Calculated properties

Task: estimate the PBEsol+DMFT result for the (100) surface plane of FePd3 (No. 139) (slab thickness = 7.7 Å).
Answer: calculated bandgap 0.00 eV
As measured, bulk FePd3 (Pm-3m) has a band gap of 0 eV (a metal, no gap).

Task: estimate the TASK result for TlHBr2 (No. 140).
Answer: calculated bandgap 4.54 eV

Task: estimate the HSEsol+SOC result for a (100) film of Sc3PdO (about 9 Å thick (on the ordered crystal's own axes)).
Answer: calculated bandgap 0.00 eV

Q: What does HSE12 give for the (10-10) surface plane of CoSnF6 (No. 148) (slab thickness = 4.5 Å)?
A: The calculated bandgap is 2.49 eV.

Q: What does HSE give for the (110) surface plane of Zr8N2O3 (No. 12) (slab thickness = 5.5 Å)?
A: The calculated bandgap is 0.00 eV.

Task: estimate the HISS result for the (110) surface plane of Mg4GaSn5 (No. 123) (slab thickness = 9.4 Å).
Answer: calculated bandgap 0.00 eV

Q: What does HSE give for the (10-10) surface plane of Hf3Co2Zn3 (No. 189) (slab thickness = 5.8 Å)?
A: The calculated bandgap is 0.00 eV.

Task: estimate the HISS result for the (001) surface plane of CoNi2Al2 (No. 139) (slab thickness = 14.4 Å).
Answer: calculated bandgap 0.00 eV

Task: estimate the GGA-PBEsol result for the (10-10) surface plane of Mn3Ga (No. 194) (slab thickness = 8.8 Å) (remark: not the ground state; doubtful).
Answer: calculated bandgap 0.00 eV
Measurements on bulk Mn3Ga (tetragonal DO22, I4/mmm) find a band gap of 0 eV (a metal, no gap).

Task: estimate the HSEsol+SOC result for an ultrathin sheet of Hf2Pt3S7Se3 (No. 8) (2-layer-thick film).
Answer: calculated bandgap 1.33 eV

Task: estimate the HSE result for Pb3CdSSe3 (No. 8).
Answer: calculated bandgap 1.24 eV

Task: estimate the LDA result for Au3Mg4 (Fmmm).
Answer: calculated bandgap 0.00 eV

Q: What does r²SCAN give for a thin film exposing the (110) face of YSi2 (about 8 Å thick, with scandium in place of the outermost yttrium)?
A: The calculated bandgap is 0.00 eV.

Q: What does HSE give for the (001) surface plane of W3GaAl3Ge2 (No. 5) (slab thickness = 20.0 Å)?
A: The calculated bandgap is 0.00 eV.

Task: estimate the HSE result for the (100) surface plane of TaNiGa (No. 107) (slab thickness = 11.4 Å).
Answer: calculated bandgap 0.00 eV

Q: What does HISS give for Bi2Sb2S3Se3 (No. 26)?
A: The calculated bandgap is 1.73 eV.